DFT results

tetragonal Y5Rh4Ir (P4/mmm)
functional: r2SCAN meta-GGA
width of the hyperbolic frequency range: 0.00 eV
mean interband ε″ (800–2500 nm): 38

monoclinic La3NSe3 (P2_1/c)
functional: r²SCAN+rVV10 shifted to the HSE06 gap
theoretical excess of the optical onset over the energy gap: 0.43 eV
optical absorption edge at 10 μm⁻¹ (direct transitions only): 3.18 eV
coefficient of direct absorption for 589 nm light: 0.00 per μm
ideal solar cell efficiency for a 0.5 μm thick absorber with direct absorption only: 11.3 %

tetragonal Ti2PdPtCu2In2 (P-4m2)
functional: r2SCAN meta-GGA
PDOS(EF) of titanium 3d orbitals per eV per atom of Ti: 1.18
PDOS(EF) of palladium 4d orbitals per eV per atom of Pd: 0.13
PDOS(EF) of platinum 5d orbitals per eV per atom of Pt: 0.24
PDOS(EF) of copper 3d orbitals per eV per atom of Cu: 0.15
PDOS(EF) of indium 5s orbitals per eV per atom of In: 0.013
PDOS(EF) of indium 5p orbitals per eV per atom of In: 0.23

tetragonal BaAl11 (I4_1/amd)
functional: r2SCAN meta-GGA
CIELAB lightness: 93
a* coordinate in CIELAB color space: 1
yellowness (b*): 1
CIELAB chroma C*: 1

Ti3AuN (Pm-3m)
functional: r2SCAN meta-GGA
cell volume per atom: 14 A^3/atom

tetragonal BaAg2Te2 (I4/mmm)
functional: r²SCAN+rVV10
electron eff. mass (ab plane): 0.25 mₑ
c-axis electron effective mass: 0.90 mₑ

monoclinic AuRu2O3F6 (Cm)
functional: r2SCAN meta-GGA
magnetic moment on the gold atom: 0.54 Bohr magnetons

rhombohedral Tl6SeO12 (R-3)
functional: r2SCAN meta-GGA
avg. Bader charge (Tl): 1.67 e
avg. Bader charge (Se): 2.80 e
avg. Bader charge (O): -1.07 e

orthorhombic Y2NiB10 (Pbam)
functional: r2SCAN meta-GGA
cell volume per atom: 10 A^3/atom

orthorhombic La3Zn2Al3 (Cmcm)
functional: r2SCAN meta-GGA
ratio of absorption cross-section to particle volume for a small sphere suspended in water at wavelengths of 400 to 700 nm: 15 μm²/μm³
ratio of absorption cross-section to particle volume for a small sphere suspended in water at wavelengths of 700 to 1350 nm: 4.4 μm²/μm³

orthorhombic PrPd2Ga (Pnma)
functional: r2SCAN meta-GGA
width of the hyperbolic frequency range: 0.00 eV
mean interband ε″ (800–2500 nm): 35

PmMo3(BO3)4 (R32)
functional: r²SCAN+U
shortest B–O distance: 1.37 angstrom
shortest Mo–O distance: 2.11 angstrom
shortest Pm–O distance: 2.42 angstrom

monoclinic Tl4CePu3O12 (C2/m)
functional: r²SCAN+U
electron occupation of the 4f subshell per cerium atom: 0.9
occupied Ce 4f band center relative to the valence band maximum: -1.84 eV
electron occupation of the 6d subshell per plutonium atom: 1.7
occupied Pu 6d band center relative to the valence band maximum: -3.85 eV
electron occupation of the 5f subshell per plutonium atom: 4.6
occupied Pu 5f band center relative to the valence band maximum: -2.01 eV

monoclinic Sc5ZrN4 (C2/m)
functional: r2SCAN meta-GGA
Vzz(Zr): -1.39 ×10²¹ V/m²
EFG asymmetry parameter η at the Zr site: 0.09
magnitude of CQ(Zr): 5.93 MHz
max. NQR freq. (Zr): 1.78 MHz

monoclinic Ag2SiTe3 (P2_1/c)
functional: r²SCAN+rVV10
density of states effective mass for electrons: 1.5 mₑ
effective DOS Nc (T = 300 K): 4.5e+19 per cm³
energy difference between the first and second conduction bands: 0.18 eV
effective hole mass: 0.71 mₑ
DOS effective mass m*_DOS (holes): 1.3 mₑ
valence band effective density of states Nv at 300 K: 3.9e+19 per cm³

tetragonal Mg5RhAu2In2 (P4/mbm)
functional: r2SCAN meta-GGA
Re εr at 633 nm wavelength: -18
ε2 at 633 nm: 18

MgFe2SnO6 (R3)
functional: r²SCAN+U
electron occupation of the 3d subshell per iron atom: 5.7
occupied Fe 3d band center relative to the valence band maximum: -5.47 eV
electron occupation of the 5s subshell per tin atom: 0.6
occupied Sn 5s band center relative to the valence band maximum: -6.48 eV
electron occupation of the 5p subshell per tin atom: 0.9
occupied Sn 5p band center relative to the valence band maximum: -4.09 eV

orthorhombic BaCu2Zn3 (Cmcm)
functional: r2SCAN meta-GGA
avg. Bader charge (Ba): 1.14 e
avg. Bader charge (Cu): -0.34 e
avg. Bader charge (Zn): -0.16 e

orthorhombic LaAg5Ga2 (Immm)
functional: r2SCAN meta-GGA
cell volume per atom: 20 A^3/atom

tetragonal Ca4Ag3Au (P4/mmm)
functional: r2SCAN meta-GGA
mean Ca Bader volume: 14.8 Å3
mean Ag Bader volume: 34.4 Å3
mean Au Bader volume: 34.8 Å3

monoclinic KInS2 (C2/c)
functional: r²SCAN+rVV10
electron effective mass m*: 0.32 mₑ

cubic Y5AgSe8 (F-43m)
functional: r²SCAN+rVV10
mean Ag Bader volume: 25.0 Å3
mean Y Bader volume: 15.9 Å3
mean Se Bader volume: 37.7 Å3

NiV2Se4 (P-3m1)
functional: r²SCAN+rVV10
Vzz(Ni): 1.65 ×10²¹ V/m²
EFG asymmetry parameter η at the Ni site: 0.00
magnitude of CQ(Ni): 6.45 MHz
max. NQR freq. (Ni): 3.22 MHz
Vzz(V): 4.54 ×10²¹ V/m²
EFG asymmetry parameter η at the V site: 0.00

trigonal Rb3I2Br (P-3m1)
functional: r²SCAN+rVV10
basal-plane hole effective mass: 2.3 mₑ
hole effective mass along the c axis: 26 mₑ

tetragonal BaPd2S3 (P4_12_12)
functional: r2SCAN meta-GGA
mean Ba Bader volume: 28.5 Å3
mean Pd Bader volume: 20.1 Å3
mean S Bader volume: 24.9 Å3

orthorhombic ordered Hg0.5Cd0.5S (Pmn2_1)
functional: r²SCAN+rVV10
hydrostatic pressure coefficient of the energy gap: 28.7 meV/GPa
theoretical derivative of the band gap with respect to ln V: -1.79 eV
theoretical change in the smallest direct energy gap per unit volumetric strain: -1.79 eV
hydrostatic bulk modulus: 62.2 GPa

hexagonal Ta4AlC2P (P-6m2)
functional: r2SCAN meta-GGA
mean Ta Bader volume: 13.6 Å3
mean Al Bader volume: 17.4 Å3
mean C Bader volume: 11.3 Å3
mean P Bader volume: 17.4 Å3

rhombohedral Li3Ce3MnSe8 (R-3m)
functional: r2SCAN meta-GGA
PDOS(EF) of cerium 5d orbitals per eV per atom of Ce: 0.058
PDOS(EF) of cerium 4f orbitals per eV per atom of Ce: 4.41
PDOS(EF) of manganese 3d orbitals per eV per atom of Mn: 0.54
PDOS(EF) of selenium 4p orbitals per eV per atom of Se: 0.20

rhombohedral Ta2AlC (R3m)
functional: r2SCAN meta-GGA
shortest Ta–C distance: 2.17 angstrom
shortest Ta–Al distance: 2.84 angstrom

monoclinic PbAcO2F (P2_1/m)
functional: r2SCAN meta-GGA
avg. Bader charge (Pb): 1.25 e
avg. Bader charge (Ac): 2.32 e
avg. Bader charge (O): -1.35 e
avg. Bader charge (F): -0.87 e

monoclinic Ba4Pt2In3 (C2/m)
functional: r2SCAN meta-GGA
width of the hyperbolic frequency range: 0.00 eV
mean interband ε″ (800–2500 nm): 32

orthorhombic UTeI (Pmmn)
functional: r²SCAN+rVV10
Vzz(Te): 1.98 ×10²¹ V/m²
EFG asymmetry parameter η at the Te site: 0.01
Vzz(I): -10.7 ×10²¹ V/m²
EFG asymmetry parameter η at the I site: 0.29
magnitude of CQ(I): 178 MHz
max. NQR freq. (I): 52.5 MHz